Task: estimate the LAK on r2SCAN geometries result for β-Ga2O3 (C2/m) with 4.17% Se occupancy of the Ga sublattice (N_Se = 1.6×10²¹ cm⁻³) (dopants: neutral and periodic, site neighbors: 4 O, lattice: undoped r2SCAN, site symmetry: m, SOC: off) (remark: not checked against measurements; another form is close in energy, and other methods may prefer it).
Answer: mean energy of the minority-spin Se p level in the conduction band (above the valence band edge) 5.23 eV, bottom of the minority-spin Se p level in the conduction band (above the valence band edge) 4.75 eV, top of the minority-spin Se p level in the conduction band (above the valence band edge) 5.71 eV, filling of the minority-spin Se p level in the conduction band 0.0 % and share on Se of the minority-spin Se p level in the conduction band 38 %